Computed values

PBEsol run on NaCu₄S₂O₂ (P3m1) finished: N(E) within ~0.4 eV of EF = 0.337 states/eV per atom